Computed values

Cu2B2S3Se (C2) (+2% biaxial strain in the (001) plane) was studied in r²SCAN, where its total (electronic + ionic) dielectric constant equals 9.5.